crystal  theory  shortest interatomic distance across the interface [Å]  interface dipole potential step ΔV [eV]
TaB(010) deposited on tetragonal PbTiO3(100)  r2SCAN+rVV10  2.00  0.94